Computed values

When gaseous Ga(EtCp)⁺ (doublet, cation of: (ethylcyclopentadienyl)gallium) is calculated with ωB97X-D3(BJ), the shortest Ga-C distance (center to ligand) is 2.691 Å and the longest Ga-C distance (center to ligand) is 2.730 Å.
When gaseous GaMe2(OCH2CF3)⁻ (doublet, anion of: dimethyl(2,2,2-trifluoroethoxo)gallium) is calculated with ωB97X-D3(BJ), the shortest Ga-C distance (center to ligand) is 2.016 Å, the longest Ga-C distance (center to ligand) is 2.032 Å, the Ga-O distance is 1.920 Å, the C-Ga-C angle is 114 degrees, the smallest C-Ga-O angle is 103 degrees and the largest C-Ga-O angle is 106 degrees.
When gaseous Ga(MeCp) is calculated with PBE0-D3(BJ), the shortest Ga-C distance (centre to ligand) is 2.404 Å, the longest Ga-C distance (centre to ligand) is 2.429 Å, the intrinsic atomic orbital charge on the central Ga is 0.25 e and the Bader charge on the central Ga is 0.49 e.
When gaseous GaMe2(NCO)⁺ (doublet, cation of: (isocyanato)dimethylgallium) is calculated with ωB97X-D3(BJ), the shortest Ga-C distance (center to ligand) is 1.927 Å, the longest Ga-C distance (center to ligand) is 2.275 Å, the Ga-N distance is 1.762 Å, the C-Ga-C angle is 107 degrees, the smallest C-Ga-N angle is 104 degrees and the largest C-Ga-N angle is 149 degrees.